DFT results

[r2SCAN+rVV10] Si(100)(2×1)-F, one F atop each dimer atom, etch step F(g) → F (on its neighbour Si), with the surface's Si-Si parted (the first reaction of F• near the Ge-Si back bond of (*Si)2(*SiF)GeF; Ge in place of the reacting Si atom), lateral cell area of 1.18 nm² (remark: not checked against measurements): reaction energy referenced to the separated reactants = -3.43 eV
[rev-vdW-DF2] H loss from cyclo[CCHCHCHCHCH]* to the surface, giving cyclo[CCCHCHCHCH]* + H*, on Rh(100) (remark: not checked against measurements): surface reaction energy ΔE, each adsorbate in its own cell = -0.05 eV
[rev-vdW-DF2//r2SCAN+rVV10] amorphous SiO2 with 1.4 free OH per nm², etch step (*O)2SiF2 + HF(g) → (*O)SiF3 + *OH (HF breaking the Si-O back bond, with a neighbouring group of the surface as the proton's relay; once the site has reacted with 1 HF), at the Si that starts bonded to F at 1.58, F at 1.58, O at 1.59 and O at 1.61 Å, whose 1.61 Å bond breaks, 1.45 nm² cell (remark: not checked against measurements; one patch of a glass that a learned potential made; one site of one small amorphous model; other bonds change too; the surface is metastable, as it has a lower form): ΔE_rxn from isolated reactants to product = -0.84 eV
[optB88-vdW//rev-vdW-DF2] H atom transfer from adsorbed CH3CH(CH3)NH2 to the Al-terminated NiAl(100) surface, leaving CH3CH(CH2)NH2* (remark: not checked against measurements): surface reaction energy ΔE, each adsorbate in its own cell = -0.85 eV